First-principles data

Formula; System; Functional; Remark; Charge state stable for all Fermi levels in the Si band gap [e]
an O vacancy with added 2 F near the interface of SiO2 on Si(001) (model 2); 0.2 Å into the amorphous SiO2 from interface 1; HISS; "one site in one model; shallow levels aren't counted"; 0.00